Computed values

At the r2SCAN on r2SCAN+rVV10 geometries level, a surface Ir atom (bonded to H, O and 9 Ir; 1.2 Å below the adsorbate-free surface's top heavy atom; one of 2 alike) beside reacted SiH3(NMe2) (split into C2H7NSi (on Ir and O), H (on Ir) and OH (with O from the slab, with no bond to the surface)) on O-covered Ir(111) (0.25 ML, fcc sites, 2×2) (adsorbed at a surface density of 0.98 × 10¹⁴ per cm²) (remark: other products may be lower) shows a ground-state q_Bader(Ir) of 0.23 e and a net Bader charge of the core-ionized iridium atom, core-hole charge included of 0.07 e. According to harmonic transition-state theory on RPBE//rev-vdW-DF2, the reaction AlH2(Cp)* → AlH2* + (Cp)* on Al-terminated D023-ZrAl3(110) has a base-10 logarithm of the forward reaction rate constant in s⁻¹ at 200 °C of 6.9, a base-10 logarithm of the forward reaction rate constant in s⁻¹ at 300 °C of 7.9, a base-10 logarithm of the forward reaction rate constant in s⁻¹ at 400 °C of 8.7, a log10 of the reverse rate coefficient in s⁻¹ per surface site at 300 °C, for unit coverages of the reacting species of 10.0 and a log10 of the reaction probability per gas-surface collision at 300 °C of 0.0. At the transition-state theory on HSE06-D3(BJ)//r2SCAN+rVV10 with a ωB97M-V cluster correction level, the etch step (*Si)3Si• + C2F6(g) → (*Si)3SiF + CF3(CF2)(g) (the dangling bond taking F from C2F6) on Si(111), with one H on each top Si atom (1.15 nm² cell) (remark: r2SCAN+rVV10 missed its lab check on barriers; semilocal DFT tends to lower or remove radicals' barriers) shows a log₁₀[r(1 Torr, 25 °C)/s⁻¹] for reaction from the gas phase (r per free site) of -19.7, a log₁₀[r(1 Torr, 250 °C)/s⁻¹] for reaction from the gas phase (r per free site) of -10.2, a log₁₀[r(1 Torr, 600 °C)/s⁻¹] for reaction from the gas phase (r per free site) of -5.0, a decadic logarithm of the barrier-crossing rate constant in s⁻¹ from the adsorbed state at 25 °C of -10.5 and a decadic logarithm of the barrier-crossing rate constant in s⁻¹ from the adsorbed state at 250 °C of -0.4. According to GGA-PBEsol, Hf0.5Zr0.5O2:Ce (Pca2₁, Ce on 12.5% of cation sites) (lattice-matched to the polar phase's (001) plane under +2% biaxial strain, own minimum-energy orientation, cation disorder from a single Hf14Zr14Ce4O64 SQS) (remark: not checked against measurements) has an energy difference from the polar Pca2_1 film, E − E_film(Pca2_1) of -11.7 meV per formula unit. According to rev-vdW-DF2, the reaction HfCpCl3* → HfCl3* + (Cp)* on Hf/N-terminated HfN(100) (remark: this method missed its lab check; DFT didn't follow the whole path) has an activation energy from the adsorbed reactant of 0.81 eV and an apparent activation energy relative to the gas-phase reactant of -2.66 eV. At the PBE0-D3(BJ)//ωB97X-D3(BJ) level, the reactant complex of the gas-phase abstraction Ru(C2H5)Cp(CO)2 + Br → Ru(CH3CH)Cp(CO)2 + HBr (multiplicity: doublet) (remark: not checked against measurements) shows a ΔH(298 K) relative to separated reactants of -71.2 kJ/mol. At the r²SCAN level, an O atom (bonded to 4 In; 3.31 Å from the defect) at interstitial H (charge +1; as a hydroxyl; nearest metals In at 2.6 Å, In at 2.6 Å, In at 2.8 Å, Zn at 2.9 Å and Zn at 3.1 Å) in a-InZnO (In:Zn = 1:1) (remark: such values missed their lab check; a learned potential made the glass) shows a ¹⁷O NMR quadrupolar coupling parameter C_Q of 2.49 MHz and an EFG asymmetry parameter η of 0.45. According to TASK on r2SCAN geometries, GaAs (F-43m) with P on 3.12% of the As sites (6.9×10²⁰ cm⁻³) (periodic array of neutral dopants, at the undoped r2SCAN lattice, no spin-orbit coupling) (remark: not checked against measurements) has an impurity potential seen by electrons 0.42 eV from EC at a crystal momentum transfer of 0.96 Å⁻¹ (rms matrix element × V_cell) of 10 eV Å³. According to r2SCAN+rVV10//rev-vdW-DF2, CH3CH/NiAl(100) (Al-terminated) (remark: the same calculation in rev-vdW-DF2 missed its lab check) has an energy of formation from CH4(g) and H2(g) of 0.96 eV. According to GGA-PBEsol, the band of the O-H stretch of OH bonded to Si (the higher in wavenumber of 2 such; one mode per cell) at the reacting site before the step La-O-H* + HfCl4 → La-O-HfCl3* + HCl (earlier: LaCp3 binds at O-H and loses Cp as CpH, then H2O replaces the grafted group's Cp with OH, releasing CpH (twice)) on α-cristobalite SiO2(101) with 4.9 single silanols per nm² (1.6 nm² cell) (remark: not checked against measurements; other bonds also changed, which the equation doesn't show; rough, from few k-points) has an infrared band strength per cell, summed over the two in-plane axes of 18 km/mol. According to TASK on r2SCAN geometries, InAlP2 (P-4m2) at a substitutional Zn doping level of 1.4×10²¹/cm³ (12.5% of In positions) (ordered alloy, neutral dopants in a periodic supercell, undoped r2SCAN lattice parameters, without SOC) (remark: the same calculation in HSE06 missed its lab check) has an optical effective mass of the valence-band holes of 0.680 mₑ and an unscreened plasma frequency of 1.66 eV. According to r2SCAN-D4/SMD//B3LYP-D4, aqueous scission of the Si-Si bond in SiH2-Si by water, assisted by NH3, on the edge of a 10-atom silicon cage terminated with H, a cluster model of Si (100) (3 additional explicit water molecules, 1 M etchant, direct pathway without adduct formation) (remark: this method missed its lab check; the change with temperature is unreliable) has a log10(k_Eyring/s⁻¹) per bond at 80 °C with 1 mol/L etchant of 1.3. According to r2SCAN+rVV10//rev-vdW-DF2, CH3CH2OH(ads) → CH3CH2O(ads) + H(ads) on the Pt(111) surface (remark: the same calculation in rev-vdW-DF2 missed its lab check) has an activation energy from the adsorbed reactant of 0.86 eV and an apparent activation energy relative to the gas-phase reactant of -0.01 eV. At the r2SCAN-D4//ωB97X-D3(BJ) level, gaseous Rh(OH)3F3 (remark: the doublet is spin-contaminated, so the true gap may be twice this) shows a doublet–quartet energy difference E(doublet) − E(quartet) of -1.7 kJ/mol. At the r2SCAN+rVV10 level, a germanium dangling bond back-bonded to three germanium atoms near the interface of GeO2 with Ge(001) (0.9 Å into the Ge from interface 1, total charge 0, reaction: Ge-F + H2O → Ge-OH + HF) (remark: one path at one site in one model; HSE06 and r2SCAN have different tops; not checked against measurements) shows a relative energy of the transition structure (zero: neutral passivated defect alone + gaseous H2O) of 0.37 eV. According to TASK on r2SCAN geometries, CdTe (F-43m) with P on 6.25% of the Te sites (9.0×10²⁰ cm⁻³) (periodic array of neutral dopants, at the undoped r2SCAN+rVV10 lattice, no spin-orbit coupling) (remark: not checked against measurements) has a valence band maximum relative to the Fermi level in the undoped crystal with the same hole density and a uniform neutralising background of 0.198 eV.